First-principles data

1. NiPd4In in Cmmm, at 6 GPa: HISS (remark: doubtful: it relaxed to a cell whose proportions differ from the given one's by over 8%) DOS near E_F (about ±0.2 eV) 0.235 states/eV per atom, spin polarisation in the vicinity of the Fermi level 0.51 %, largest atomic spin magnetic moment 0.977 μ_B
2. Ni4Cu5Sn3 in P3m1: HSE03 DOS near E_F (about ±0.4 eV) 0.338 states/eV per atom
3. CaMgPH in R-3m: DFT-r2SCAN (remark: without LO-TO splitting) highest-frequency Γ mode without LO–TO splitting 1186 cm-1
4. CoBiO in R-3m: GAM (remark: doubtful) spin polarisation in the vicinity of the Fermi level -62.82 %
5. MoCr2Ge in Ama2, -3% biaxial strain in the (010) plane, other dimensions held: DFT-PBEsol DOS near E_F (about ±0.2 eV) 0.650 states/eV per atom, ΔE vs. the undeformed cell 46.97 meV/atom, mean biaxial stress (tension positive) -20.88 GPa
6. LaRuGeSi in P21/m: DFT-HSE06 (remark: without LO-TO splitting) highest-frequency Γ mode without LO–TO splitting 410 cm-1
7. La2OsCuSi4 in Amm2: DFT-PBEsol volume 18.5 Å³/atom
8. TcCuF6 in R-3, +1.5% biaxial strain in the (0001) plane, other dimensions held: AM05 (remark: doubtful: the average over energy may be far from the value at the Fermi level itself, and can even change the other way) DOS near E_F (about ±0.2 eV) 1.544 states/eV per atom
9. Li3MgCr2Pd18 in I4mm: DFT-PBEsol (remark: not the ground state) formation energy from the elements -0.20 eV per atom
10. Hf2Mn3Ga in R-3m, at 5 GPa: r²SCAN-L DOS near E_F (about ±0.2 eV) 0.873 states/eV per atom
11. CoNi8CuSn2 in P3m1: DFT-HSE06 (remark: doubtful: the cell isn't fully relaxed) volume 12.7 Å³/atom
12. VHf2SSe5 in Cm: v2-sregTM DOS near E_F (about ±0.2 eV) 0.410 states/eV per atom, spin polarisation in the vicinity of the Fermi level 72.35 %, largest atomic spin magnetic moment 1.266 μ_B
13. Ti2Mo2Se3Te5 in Cm, at 8 GPa: vdW-DF2 DOS near E_F (about ±0.4 eV) 0.696 states/eV per atom
14. CsTiS2 in R3m: PBEsol+SOC (remark: doubtful) DOS near E_F (about ±0.2 eV) 0.497 states/eV per atom
15. Al3Mo5 in Imm2: PET-OMAD-S (machine-learned potential) volume 15.0 Å³/atom
16. Sc2TiCu in P4/mmm, -1% uniaxial strain along [001]: DFT-PBEsol DOS near E_F (about ±0.2 eV) 1.113 states/eV per atom, average band velocity magnitude at E_F 2.503 10⁵ m/s, ΔE vs. the undeformed cell 0.247 meV/atom, axial stress under uniaxial loading (tensile positive) -0.575 GPa
17. CsSbF4 in C2: DFT-HSE06 calculated E_g 5.68 eV
18. Mn2Rh3Ge in P-3m1: DFT-PBEsol (remark: without LO-TO splitting) highest-frequency Γ mode without LO–TO splitting 263 cm-1
19. Mn4Se2STe in I-42m: PET-OMat-S (machine-learned potential) (remark: not the ground state) G_Hill 15.14 GPa, aggregate Young's modulus Y (VRH) 40.53 GPa, elastic stiffness constant C11 53.93 GPa, elastic stiffness constant C12 36.81 GPa, elastic stiffness constant C13 35.81 GPa, elastic stiffness constant C33 52.54 GPa
20. CoIr2Ge4 in C2/m: DFT-PBEsol formation energy from the elements -0.28 eV per atom
21. BeSe2 in C2/m, at 2 GPa: DFT-r2SCAN (remark: doubtful) volume 18.5 Å³/atom
22. Ca2AuO2Cl in R-3m, +2% biaxial strain in the (0001) plane, other dimensions held: DFT (LDA) (remark: doubtful) hole effective mass (harmonic mean over directions) 6.521 m₀
23. C2H2N4O12 in P21/c: rVV10 hole effective mass (harmonic mean over directions) 3.669 m₀
24. Mg3Hg2Zn3S8 in P3m1: PET-OMat-S (machine-learned potential) elastic stiffness constant C44 18.64 GPa, Poisson's ratio (Hill) 0.334, v_L (polycrystal) 4.526 km/s, speed of sound (shear waves, polycrystal) 2.259 km/s, Debye temperature Θ_D from the average sound velocity 265.6 K